DFT results

PET-OMat-S (machine-learned potential) gives orthorhombic Hf2TiCoV4Ge4 [Amm2, No. 38] (remark: doubtful: the cell and its end members may not have kept one structure) an alloy formation enthalpy from the I4mm parent compounds HfTiV2Ge2 and HfCoV2Ge2 of 20.53 meV atom⁻¹.